Calculated properties

According to PBEsol, PtPd2Ge4 [R-3m, No. 166] has a volume of 17.3 Å³ per atom.
At the SCAN+rVV10 level, Co(B) in wurtzite boron phosphide (1-in-24 replacement) (remark: doubtful: it includes the strain energy of another functional's geometry) shows a substitution energy of 2.80 eV.
According to optB88-vdW, Cd(Mg) in MgLa2Pd3As4 [P-4m2, No. 115] (1-in-4 replacement) has a density of states within about 0.4 eV of the Fermi level of 0.342 states/eV per atom.
According to HSE06, V substituting for Ru in B2 RuAl [Pm-3m] (1 in 16) has a density of states within about 0.4 eV of the Fermi level of 0.445 states/eV per atom.
According to PBEsol, the (010) surface of NaO [Immm] (12.1 Å film) has a surface energy of 0.51 J/m².
According to PET-OMAD-S (machine-learned potential), Sc4Zr2Al2SiC [I4/mmm, No. 139] has a shear modulus (Hill average) of 52.24 GPa, a Young's modulus (Hill average) of 130.6 GPa, a highest zone-centre vibration of the computed cell of 587.0 cm⁻¹, an energy of mixing from Sc2ZrAlC and Sc2ZrAlSi in the P4/mmm structure of -17.20 meV/atom, a Poisson's ratio (Hill average) of 0.250 and a longitudinal speed of sound in a polycrystal of 6.500 km/s.
According to HSE06, Co2S25 [P1, No. 1] (middle pair) (remark: doubtful) has a calculated widest gap near the Fermi level of 1.101 eV.
According to MACE-MPA-0+D3(BJ) (machine-learned potential), the (11-20) surface of AlSnO3 [P-31m] (5.0 Å film) has a surface energy of 0.82 J/m².
According to HSE06, Sc(Ta) in Ti2Ta2C3 [P-1, No. 2] (1-in-8 replacement) has a substitution energy of 0.02 eV.
According to HSE06, ordered KAl0.5Ga0.5Se2 [C2, No. 5] has an electron effective mass of 0.28 electron masses.
At the HSE06 level, neutral V(N) (site 1 of 2) in Zr8Al2C3N3 [P-3m1, No. 164] (supercell size: 48 atoms) shows a density of states within about 0.4 eV of the Fermi level of 0.271 states/eV per atom.
According to PBEsol, S(Cl) in Rb2GeCl4Br2 [I4/mmm, No. 139] (1-in-16 replacement) has a substitution energy of 2.50 eV.
At the PBEsol level, Ni3Cu4 [C2/m, No. 12] shows a density of states within about 0.2 eV of the Fermi level of 0.935 states/eV per atom, a spin polarisation near the Fermi level of -18.11 % and a largest spin moment on one atom of 0.148 μB.
At the r²SCAN level, PtPd3 [I4/mmm, No. 139] shows a density of states within about 0.2 eV of the Fermi level of 1.965 states/eV per atom and a mean Fermi velocity of 2.655 10⁵ m/s.
At the r²SCAN level, Pb substituting for Sn in Ag3In4Sn [P3m1] (1 in 4) (remark: doubtful: the cells may differ in a second way, such as a distortion that only some of them made, so their differences needn't come from the stated change) shows a density of states within about 0.4 eV of the Fermi level of 0.367 states/eV per atom.
According to HISS, the (11-20) surface of LaZrNi2Ge2 [P-3m1] (4.2 Å film) has a density of states within about 0.2 eV of the Fermi level of 0.675 states/eV per atom.
According to HSE03, Cu5Sn(1 0 0) [Cmmm, No. 65] (slab thickness = 5.7 Å) has a calculated band gap of 0.00 eV. As measured, bulk Cu5Sn (phase not stated) has a band gap of 0 eV (metallic, no gap).
At the r2SCAN+D3(BJ) level, a 2D slab of aluminum thiophosphate [C2/m, No. 12] (2-layer slab) shows an ionization energy of 6.43 eV.
At the TM level, Mn substituting for Mo in ZnMoO4 [P2/c] (1 in 4) shows a net spin moment of the cell of 1 μB and a largest spin moment on one atom of 2.265 μB.
At the r²SCAN level, neutral V(Ca) in Ca2Ag3AlSn4 [P-4m2, No. 115] (supercell size: 30 atoms) shows a mean outward shift of the defect site's first shell of neighbours of -0.001 Å and a largest shift of a host atom of 0.102 Å.
At the PBEsol level, neutral V(Ga) in Mn4ZnGaC2 [P-6m2, No. 187] (supercell size: 32 atoms) shows a density of states within about 0.4 eV of the Fermi level of 0.683 states/eV per atom, a spin polarisation near the Fermi level of -4.07 %, a net spin moment of the cell of 30.14 μB and a largest spin moment on one atom of 1.921 μB.
At the r2SCAN+D3(BJ)-ATM level, Ca2Pd2In3(0 0 1) [C2/m, No. 12] (slab thickness = 13.6 Å) shows a work function of 3.98 eV.
At the LDA level, CsRbAs3 [Fmmm, No. 69] (remark: doubtful: the gap is so narrow that the bands may be inverted) shows an electron effective mass of 0.45 electron masses.
At the r²SCAN level, La4RuAu [C2/c, No. 15] shows a volume of 29.9 Å³ per atom.
At the LDA level, RbNbCl6 [R-3, No. 148] shows a formation energy of -1.87 eV per atom.
According to r²SCAN, Sr4CaZn [P4/mmm, No. 123] has a density of states within about 0.4 eV of the Fermi level of 1.058 states/eV per atom, a shear modulus (Hill average) of 8.64 GPa, a Young's modulus (Hill average) of 21.90 GPa, an elastic constant C11 of 29.97 GPa, an elastic constant C12 of 5.61 GPa and an elastic constant C13 of 11.59 GPa.
At the rMS-RPBEl level, a slab cut parallel to the (001) plane of SrIrIn2 (roughly 8 Å in thickness, outermost In sites occupied by Ga) shows a density of states within about 0.2 eV of the Fermi level of 0.453 states/eV per atom.
At the LDA level, neutral Mo(Co) in TaMoRh3Co3 [P-6m2, No. 187] (24-atom supercell, elemental reference states) (remark: doubtful: it includes the strain energy of another functional's geometry) shows a formation energy of 0.32 eV.
According to r²SCAN, Cd(Mg) (next to 6 Mg, 4 Sr and 2 Zn) in SrMg4Zn [Pmma, No. 51] (1-in-16 replacement) has a lattice constant a of 8.388 Å, a lattice constant b of 4.563 Å, a lattice constant c of 7.918 Å, a mean distance from the doped site to its 12 nearest neighbours of 3.302 Å and a change in volume per atom of -1.005 %.
At the PBEsol level, AgCu2Al2(1 0 1) [P4/mbm, No. 127] (slab thickness = 10.3 Å) shows a density of states within about 0.2 eV of the Fermi level of 0.321 states/eV per atom.
At the PBEsol level, BaLaAuTe3 [P21/m] shows a lattice constant a of 9.310 Å, a lattice constant b of 4.515 Å and a lattice constant c of 9.990 Å.
According to r²SCAN, neutral B(i) in CrPd14Ga [P4/mmm, No. 123] (supercell size: 32 atoms) has a density of states within about 0.4 eV of the Fermi level of 1.035 states/eV per atom, a spin polarisation near the Fermi level of 19.10 % and a largest spin moment on one atom of 3.374 μB.